Simulation summary

With HSE06 band edges on the r2SCAN+rVV10 line-up, we obtain for a shorted capacitor of tetragonal (P4mm) PbTiO3 (001) between RuO2-ended SrRuO3(001) electrodes (17 cation planes thick, ending in PbO, at -2% biaxial strain, cubic perovskite SrRuO3 strained to fit the film, abrupt single-domain model) (remark: this method missed its lab check; sensitive to spin; carriers spilled into the film in r2SCAN+rVV10, so barriers and fields reflect a pinned band edge, not the interface) a Schottky barrier for electrons ΦBn (P away from the contact) of 2.06 eV, a Schottky barrier for electrons ΦBn (P toward the contact) of 0.21 eV, a Schottky barrier for holes ΦBp (P away from the contact) of 0.91 eV and a p-type SBH (polarization into the interface) of 2.75 eV.

With r2SCAN+rVV10, we obtain for a shorted capacitor of wurtzite ZnO (0001) between O-ended RuO2(101) electrodes (8 cation planes thick, rutile RuO2 strained to fit the film, abrupt single-domain model) (remark: the same calculation in HSE06 missed its lab check; carriers spilled into the film in r2SCAN+rVV10, so barriers and fields reflect a pinned band edge, not the interface) a Schottky barrier for electrons ΦBn (P away from the contact) of 0.98 eV, a Schottky barrier for electrons ΦBn (P toward the contact) of -0.33 eV, a Schottky barrier for holes ΦBp (P away from the contact) of 0.22 eV and a p-type SBH (polarization into the interface) of 1.53 eV.

With HSE06 band edges on the r2SCAN+rVV10 line-up, we obtain for a shorted MIM structure of (001)-oriented P4mm PbZr0.5Ti0.5O3 with (101)-oriented, oxygen-terminated RuO2 plates (11 cation planes thick, ending in PbO, ordered alloy, rutile RuO2 strained to fit the film, single domain) (remark: this method missed its lab check; the electrode is strained by up to 5.5%; an interface reacted) a Schottky barrier for electrons ΦBn (P away from the contact) of 2.17 eV, a Schottky barrier for electrons ΦBn (P toward the contact) of 1.31 eV, a Schottky barrier for holes ΦBp (P away from the contact) of 1.37 eV and a p-type SBH (polarization into the interface) of 2.23 eV.

Calculations on a short-circuited SrRuO3/BaTiO3/SrRuO3 (001) capacitor with a tetragonal P4mm film and RuO2-terminated electrodes (17 cation planes thick, ending in BaO, cubic perovskite SrRuO3 strained to fit the film, abrupt single-domain model, with Ca in place of all the outermost cations at its top interface, polarized away from the top interface) with TASK on r2SCAN+rVV10 geometries (remark: the same calculation in HSE06 missed its lab check; sensitive to spin; a band edge is near the Fermi level in r2SCAN+rVV10, so carriers may spill into the film) yield a Schottky barrier for electrons ΦBn (P away from the contact) of 1.30 eV, a Schottky barrier for electrons ΦBn (P toward the contact) of 0.42 eV, a Schottky barrier for holes ΦBp (P away from the contact) of 1.30 eV and a p-type SBH (polarization into the interface) of 2.18 eV.

With RPBE on r2SCAN+rVV10 geometries, we obtain for a shorted capacitor of wurtzite AlN (0001) between N-ended VN(111) electrodes (8 cation planes thick, rock-salt VN strained to fit the film, abrupt single-domain model) (remark: the same calculation in HSE06 missed its lab check; the electrode is strained by up to 5.6%; an electrode reconstructed) a Schottky barrier for electrons ΦBn (P away from the contact) of 3.11 eV, a Schottky barrier for electrons ΦBn (P toward the contact) of 3.59 eV, a Schottky barrier for holes ΦBp (P away from the contact) of 1.24 eV and a p-type SBH (polarization into the interface) of 0.76 eV.

With PBEsol on r2SCAN+rVV10 geometries, we obtain for a shorted ZrO2-based FeCAP (Pca21 phase, (001) orientation) with CoSi2(001) electrodes terminated by silicon (8 cation planes thick, fluorite-type CoSi2 strained to fit the film, abrupt single-domain model, polarization counted from cubic fluorite) (remark: the same calculation in HSE06 missed its lab check) a Schottky barrier for electrons ΦBn (P away from the contact) of 1.15 eV, a Schottky barrier for electrons ΦBn (P toward the contact) of 1.14 eV, a Schottky barrier for holes ΦBp (P away from the contact) of 2.66 eV and a p-type SBH (polarization into the interface) of 2.67 eV.

With RPBE on r2SCAN+rVV10 geometries, we obtain for a polar Pca2_1 Hf0.5Zr0.5O2(001) slab between the (110) faces of two tungsten electrodes shorted together (8 cation planes thick, ordered alloy, bcc W strained to fit the film, abrupt single-domain model, polarization counted from cubic fluorite, with 1/2 H added for each outermost cation at its top interface, polarized toward the top interface) (remark: the same calculation in HSE06 missed its lab check) a Schottky barrier for electrons ΦBn (P away from the contact) of 1.42 eV, a Schottky barrier for electrons ΦBn (P toward the contact) of 1.56 eV, a Schottky barrier for holes ΦBp (P away from the contact) of 2.75 eV and a p-type SBH (polarization into the interface) of 2.60 eV.

With HSE06 band edges on the r2SCAN+rVV10 line-up, we obtain for a BaTiO3(001) thin-film capacitor (polar tetragonal P4mm phase) with Ru-terminated RuAl(001) electrodes at zero bias (short circuit) (16 cation planes thick, ending in TiO2 below and BaO above, CsCl-type RuAl strained to fit the film, abrupt single-domain model, polarized toward the top interface) (remark: this method missed its lab check; the electrode is strained by up to 5.9%; carriers spilled into the film in r2SCAN+rVV10, so barriers and fields reflect a pinned band edge, not the interface) a Schottky barrier for electrons ΦBn (P away from the contact) of 0.98 eV, a Schottky barrier for electrons ΦBn (P toward the contact) of 0.24 eV, a Schottky barrier for holes ΦBp (P away from the contact) of 2.33 eV and a p-type SBH (polarization into the interface) of 3.07 eV.